Calculations on a surface Ru atom (bonded to 6 Al and 4 Ru, and to Ti and I of the adsorbate; 0.1 Å above the adsorbate-free surface's top heavy atom; one of 2 alike) beside reacted TiI4 (split into I3Ti (on Al and Ru) and I (on Al and Ru)) on bare RuAl(110) (coverage 1.00 per nm²) with r2SCAN ΔSCF on r2SCAN+rVV10 geometries (remark: its lab check passed, but had no case like this; its calibration, in a metal, may not carry over; other products may be lower) yield a core-level Ru 3d5/2 binding energy (from the Fermi level, calibrated to one measured line) of 279.13 eV.
Calculations on a surface Ru atom (bonded to H and 9 Ru; 1.2 Å below the adsorbate-free surface's top heavy atom; one of 3 alike) beside intact adsorbed GaEt3 on Ru(0001) slab with an ordered (2×2) overlayer of O adatoms in threefold hcp positions (¼ monolayer) (surface coverage 0.99 nm⁻²) with RPBE ΔSCF on r2SCAN+rVV10 geometries (remark: its lab check passed, but had no case like this; at best metastable, as a reacted form is lower) yield a core-level Ru 3d5/2 binding energy (from the Fermi level, calibrated to one measured line) of 279.59 eV and a core-level Ru 3d5/2 binding-energy shift (relative to the substrate's own line) of -0.41 eV.
With PBEsol ΔSCF on r2SCAN+rVV10 geometries, we obtain for a Ru atom (in C2HO3Ru; bonded to 2 C and O, and to 2 O of the surface) of the adsorbed product of the step O-Ru(C5H5)(CO)2* + H2O → O-Ru(OH)(CO)2* + CpH (earlier: RuCpEt(CO)2 binds at O-H and loses Et as C2H6) on low-cristobalite SiO2 (101) facet terminated by single silanols at 4.9/nm² (surface coverage 0.61 nm⁻²) (remark: its lab check passed, but had no case like this; its calibration, in a metal, may not carry over; the product may have lower forms; less sure for a transition metal in a compound) a core-level Ru 3d5/2 binding energy (from the vacuum level of the adsorbate-free surface, calibrated to one measured line) of 289.05 eV.